Computed values

formula  space group  theory  net magnetisation with non-collinear spins allowed [μB per formula unit]
GdNi₂B₂C  I4/mmm  r2SCAN, by a search for non-collinear orders  7.28
iron nickel antimonide (Fe₃NiSb₄)  P6₃/mmc  r2SCAN, by a search for non-collinear orders  0.00